First-principles data

Task: estimate the DFT (r2SCAN) result for BaNi₃Ge₂ (P6₃/mmc, hexagonal).
Answer: spin polarization of the current (negative for minority spin) 0.00 %, minimum plasma energy ħω_p over all directions 1.84 eV, intraband plasma frequency maximised over crystal directions 5.31 eV, ρλ figure of merit 13.7 10⁻¹⁶ Ω m², (ρλ)_min (best transport axis) 9.9 10⁻¹⁶ Ω m² and worst-axis ρλ product 61.8 10⁻¹⁶ Ω m²

Task: estimate the r2SCAN+rVV10 result for Lu₂PSe (P4/mmm, tetragonal).
Answer: spin polarization of the current (negative for minority spin) 0.00 %, root mean square Fermi velocity 9.30 10⁵ m/s, minimum plasma energy ħω_p over all directions 5.30 eV, ρλ figure of merit 16.3 10⁻¹⁶ Ω m², (ρλ)_min (best transport axis) 16.1 10⁻¹⁶ Ω m² and worst-axis ρλ product 16.4 10⁻¹⁶ Ω m²

Q: What does r2SCAN+rVV10 give for ScTe₃ (Cmcm, orthorhombic)?
A: The spin polarization of the current (negative for minority spin) is 0.00 %, the root mean square Fermi velocity is 13.71 10⁵ m/s, the minimum plasma energy ħω_p over all directions is 0.58 eV, the ρλ figure of merit is 19.5 10⁻¹⁶ Ω m², the (ρλ)_min (best transport axis) is 12.4 10⁻¹⁶ Ω m² and the ωp (E ∥ a) is 7.23 eV.

Q: What does r2SCAN+rVV10 give for Bi₂Sb₂Te (R3̄m, rhombohedral)?
A: The spin polarization of the current (negative for minority spin) is 0.00 %, the root mean square Fermi velocity is 12.97 10⁵ m/s, the minimum plasma energy ħω_p over all directions is 8.50 eV, the ρλ figure of merit is 8.6 10⁻¹⁶ Ω m², the (ρλ)_min (best transport axis) is 7.8 10⁻¹⁶ Ω m² and the worst-axis ρλ product is 9.0 10⁻¹⁶ Ω m².

Task: estimate the r2SCAN+rVV10 result for SnF₃ (R3̄c, rhombohedral).
Answer: spin polarization of the current (negative for minority spin) 0.00 %, root mean square Fermi velocity 7.54 10⁵ m/s, minimum plasma energy ħω_p over all directions 3.56 eV, ρλ figure of merit 30.6 10⁻¹⁶ Ω m², (ρλ)_min (best transport axis) 30.6 10⁻¹⁶ Ω m² and worst-axis ρλ product 30.6 10⁻¹⁶ Ω m²

Q: What does r2SCAN+rVV10 give for Bi₄S₅ (I4/m, tetragonal)?
A: The spin polarization of the current (negative for minority spin) is 0.00 %, the root mean square Fermi velocity is 7.26 10⁵ m/s, the minimum plasma energy ħω_p over all directions is 3.82 eV, the ρλ figure of merit is 17.3 10⁻¹⁶ Ω m², the (ρλ)_min (best transport axis) is 10.9 10⁻¹⁶ Ω m² and the worst-axis ρλ product is 24.6 10⁻¹⁶ Ω m².

Task: estimate the DFT (r2SCAN) result for ThOs₂ (P6₃/mmc, hexagonal).
Answer: spin polarization of the current (negative for minority spin) 0.00 %, minimum plasma energy ħω_p over all directions 3.21 eV, intraband plasma frequency maximised over crystal directions 4.08 eV, ρλ figure of merit 13.8 10⁻¹⁶ Ω m², (ρλ)_min (best transport axis) 10.4 10⁻¹⁶ Ω m² and worst-axis ρλ product 16.5 10⁻¹⁶ Ω m²

Q: What does DFT (r2SCAN) give for BiCdIn₂O₆ (R3, rhombohedral)?
A: The spin polarization of the current (negative for minority spin) is -48 %, the minimum plasma energy ħω_p over all directions is 1.35 eV, the intraband plasma frequency maximised over crystal directions is 1.40 eV, the ρλ figure of merit is 62.2 10⁻¹⁶ Ω m², the (ρλ)_min (best transport axis) is 54.6 10⁻¹⁶ Ω m² and the worst-axis ρλ product is 66.8 10⁻¹⁶ Ω m².

Q: What does DFT (r2SCAN) give for Al₄Si (R3̄m, rhombohedral)?
A: The spin polarization of the current (negative for minority spin) is 0.00 %, the minimum plasma energy ħω_p over all directions is 11.00 eV, the intraband plasma frequency maximised over crystal directions is 11.17 eV, the ρλ figure of merit is 6.0 10⁻¹⁶ Ω m², the (ρλ)_min (best transport axis) is 5.9 10⁻¹⁶ Ω m² and the worst-axis ρλ product is 6.3 10⁻¹⁶ Ω m².

Task: estimate the DFT (r2SCAN) result for antifluorite Rh₂P.
Answer: spin polarization of the current (negative for minority spin) 0.00 %, minimum plasma energy ħω_p over all directions 6.88 eV, intraband plasma frequency maximised over crystal directions 6.88 eV, ρλ figure of merit 9.6 10⁻¹⁶ Ω m², (ρλ)_min (best transport axis) 9.6 10⁻¹⁶ Ω m² and worst-axis ρλ product 9.6 10⁻¹⁶ Ω m²

Q: What does r2SCAN+rVV10 give for HgCd₂ (I4/mmm, tetragonal)?
A: The spin polarization of the current (negative for minority spin) is 0.00 %, the root mean square Fermi velocity is 14.00 10⁵ m/s, the minimum plasma energy ħω_p over all directions is 7.77 eV, the ρλ figure of merit is 11.0 10⁻¹⁶ Ω m², the (ρλ)_min (best transport axis) is 10.9 10⁻¹⁶ Ω m² and the worst-axis ρλ product is 11.3 10⁻¹⁶ Ω m².

Task: estimate the r2SCAN+rVV10 result for Nb3O5F4 (P1).
Answer: spin polarization of the current (negative for minority spin) 17 %, root mean square Fermi velocity 3.76 10⁵ m/s, minimum plasma energy ħω_p over all directions 2.18 eV, ρλ figure of merit 26.8 10⁻¹⁶ Ω m², (ρλ)_min (best transport axis) 21.8 10⁻¹⁶ Ω m² and worst-axis ρλ product 35.7 10⁻¹⁶ Ω m²